Computed values

According to PBE, an ultrathin sheet of niobium diselenide (NbSe2) has a frequency of the lowest Γ-point optical mode (negative values denote imaginary frequencies) of 140.2 cm⁻¹.
At the PET-OMat-S (machine-learned potential) level, trigonal Al2NP (P3m1) (under 10 GPa) shows a frequency of the lowest Γ-point optical mode (negative values denote imaginary frequencies) of 177.7 cm⁻¹.
According to PBEsol, tetragonal CdPd5Se (P4/mmm) has a frequency of the lowest Γ-point optical mode (negative values denote imaginary frequencies) of 87.77 cm⁻¹.
At the PBE+D3(BJ) level, hexagonal MoSe4W (P-6m2) (biaxially strained by +0.75% in the (0001) plane) shows a frequency of the lowest Γ-point optical mode (negative values denote imaginary frequencies) of 27.82 cm⁻¹.
According to PET-OMat-S (machine-learned potential), A15 V3Si (Pm-3n) (at 4 GPa) has a frequency of the lowest Γ-point optical mode (negative values denote imaginary frequencies) of 171.3 cm⁻¹.
According to WC, CuAlNF (P3m1) has a frequency of the lowest Γ-point optical mode (negative values denote imaginary frequencies) of -47.26 cm⁻¹.
According to PBEsol, Ba2ScTaO6 (P4/mmm) has a frequency of the lowest Γ-point optical mode (negative values denote imaginary frequencies) of -46.54 cm⁻¹.
At the PET-OMat-S (machine-learned potential) level, KCoO2 (I-42d) shows a frequency of the lowest Γ-point optical mode (negative values denote imaginary frequencies) of -50.77 cm⁻¹.
At the PBEsol level, tetragonal CoNiSi4 (P4/mmm) (+2% equibiaxial strain in (001), other strain components zero) shows a frequency of the lowest Γ-point optical mode (negative values denote imaginary frequencies) of 169.4 cm⁻¹.
At the PET-MAD-S 1.6 (machine-learned potential) level, orthorhombic lead zirconate (PbZrO3) (Amm2) (biaxially strained by +1.5% in the (100) plane) shows a frequency of the lowest Γ-point optical mode (negative values denote imaginary frequencies) of -62.23 cm⁻¹.
According to EAM (force field), tetragonal Fe2Pd3Pt3 (P4mm) has a frequency of the lowest Γ-point optical mode (negative values denote imaginary frequencies) of 88.87 cm⁻¹.
According to SevenNet-0 (machine-learned potential), cubic BaCaMgO6Te (F-43m) has a frequency of the lowest Γ-point optical mode (negative values denote imaginary frequencies) of -152.6 cm⁻¹.